Computed values

| Crystal | Space group | Functional | Remark | Result |
|---|---|---|---|---|
| Sn$_{7}$Au$_{12}$Rb$_{2}$ | No. 174 | DFT-r2SCAN | - | magnetization M 0.00 μ_B/atom |
| InCdCuSe$_{3}$(112) | No. 122 | r²SCAN+rVV10 | may be polar | E$_{surf}$ 0.62 J/m^2 |